crystal & space group & case & functional & work function Φ [eV] \\
\hline
InTe (indium(II) telluride) & Fm$\bar{3}$m & (210) facet & r2SCAN+rVV10 & 4.4 \\
Zr$_4$FePt & I422 & (112) facet & r2SCAN meta-GGA & 3.8 \\
LaIrIn$_2$ & Cmcm & (010) facet & r2SCAN meta-GGA & 3.1 \\
Ti$_4$Rh$_3$ & I4/mmm & (105) facet & r2SCAN meta-GGA & 3.9 \\
Sc2AlB6 & Pbam & (041) surface & r2SCAN meta-GGA & 4.1 \\
PrZn2Ga2 & I4/mmm & (101) surface & r2SCAN meta-GGA & 3.2 \\
AgSn$_4$ & Ccce & (111) facet & r2SCAN meta-GGA & 4.2 \\
MAX-phase Hf$_2$SnN & - & (10$\bar{1}$2) facet & r2SCAN meta-GGA & 3.9 \\
Mn$_4$Fe$_2$Ga$_3$ & C2/m & (100) facet & r2SCAN meta-GGA & 4.2 \\
VFe4Co & P4/mmm & (110) surface & r2SCAN meta-GGA & 4.8 \\
YZr$_4$N$_6$ & Cmcm & (130) facet & r2SCAN meta-GGA & 2.1 \\
LiMg$_3$Hg & Cmcm & (001) facet & r2SCAN meta-GGA & 3.9 \\
WAs2 & C2/m & (10-1) surface & r2SCAN meta-GGA & 5.1 \\
Heusler Co$_2$MnGe & - & (110) facet & r2SCAN meta-GGA & 4.6 \\
Sr$_2$LaSi$_4$ & Immm & (001) facet & r2SCAN meta-GGA & 2.0 \\
Pr2Rh2Cu & Cmce & (112) surface & r2SCAN meta-GGA & 3.4 \\
Zr$_4$N$_5$ & C2/m & (001) facet & r2SCAN meta-GGA & 3.4 \\
CoGa$_4$ & R$\bar{3}$m & (11$\bar{2}$6) facet, nonmagnetic calculation & r2SCAN meta-GGA & 4.4 \\
Mg$_2$BiN & R$\bar{3}$m & (10$\bar{1}$4) facet & r2SCAN meta-GGA & 3.9 \\
Fe10Al6B & P-31m & (11-22) surface & r2SCAN meta-GGA & 4.3 \\
CuAl2-type Ta$_2$Ni & - & (312) facet, nonmagnetic calculation & r2SCAN meta-GGA & 4.2 \\
CaPd$_2$As & Pnma & (201) facet & r2SCAN meta-GGA & 3.9 \\
Fe$_5$Co$_6$Al & Immm & (123) facet & r2SCAN meta-GGA & 4.9 \\
ScGe$_2$ (scandium digermanide) & Cmcm & (131) facet & r2SCAN meta-GGA & 4.0 \\
NiRhSn4 & P4/mmm & (100) surface, no spin & r2SCAN meta-GGA & 4.5 \\
Sc$_6$MgNi$_2$ & Immm & (011) facet, nonmagnetic calculation & r2SCAN meta-GGA & 3.3 \\
ErRh2Si2 & I4/mmm & (103) surface & r2SCAN meta-GGA & 4.3 \\
SmPd2Ge & Pnma & (101) surface & r2SCAN meta-GGA & 3.1 \\
RuAuBe$_2$ & Fm$\bar{3}$m & (110) facet & r2SCAN+rVV10 & 5.0 \\
LaNiSi$_2$ & Cmcm & (001) facet, nonmagnetic calculation & r2SCAN meta-GGA & 3.7 \\
Sc$_2$MgZn$_3$ & P$\bar{3}$m1 & (11$\bar{2}$0) facet & r2SCAN meta-GGA & 4.0 \\
epsilon-triiron carbide & - & (20$\bar{2}$1) facet & r2SCAN meta-GGA & 4.2 \\